- clean (111) surface of rhodium, surface Rh atom (bonded to H and 9 Rh; level with the adsorbate-free surface's top heavy atom; one of 3 alike) beside the adsorbed product of the step Et* → CH2=CH2* + H* (earlier: Et is adsorbed alone), coverage 1.01 per nm²: r2SCAN+rVV10 (remark: the product may have lower forms) Rh–H bond length 1.87 Å, shortest Rh–Rh bond 2.65 Å, longest Rh–Rh bond 2.74 Å